{"compound": "wurtzite gallium nitride", "space_group": "P63mc", "system": "P_N-V_N associate, charge 0, spin 1/2, about Cs symmetry, nucleus: Ga with 3 N at 1.96 to 1.97 Å and 1 Ga at 2.65 Å, 3.2 Å from the atom with the most spin", "method": "DFT-HSE06", "C_Q(⁶⁹Ga) [MHz]": 21.0, "electric field gradient asymmetry parameter": 0.68, "integrated spin magnetization in the atom's Voronoi volume [electrons]": 0.108, "integrated s spin density inside the atomic PAW sphere [electrons]": 0.026, "p-projected spin magnetization within the atom's PAW sphere [electrons]": 0.038, "d contribution to the site's PAW-sphere spin magnetisation [electrons]": 0.009}
{"compound": "β-Ga2O3", "space_group": "C2/m", "system": "P on O's site, charge 0, spin 1/2, on the O site with 3 Ga at a mean 1.91 Å, about Cs symmetry, nucleus: Ga with 4 O at 1.84 to 1.87 Å, 3.06 Å from the atom with the most spin, mean of 2 alike", "method": "DFT-HSE06", "remark": "this charge is never the stable one", "C_Q(⁶⁹Ga) [MHz]": 18.3, "electric field gradient asymmetry parameter": 0.44, "integrated spin magnetization in the atom's Voronoi volume [electrons]": 0.010, "integrated s spin density inside the atomic PAW sphere [electrons]": -0.002, "p-projected spin magnetization within the atom's PAW sphere [electrons]": -0.002, "d contribution to the site's PAW-sphere spin magnetisation [electrons]": 0.002}
{"compound": "monoclinic IGZO", "space_group": "P2/m", "system": "Ga_Zn-V_In associate, Ga and Zn ordered in rows, charge -1, spin 1/2, on the In site with 6 O at a mean 2.19 Å, about Cs symmetry, nucleus: Ga with 4 O at 1.81 to 1.90 Å, part of the defect, 5.72 Å from the atom with the most spin", "method": "PBEsol on HSE06 geometries", "C_Q(⁶⁹Ga) [MHz]": -12.7, "integrated spin magnetization in the atom's Voronoi volume [electrons]": 0.000}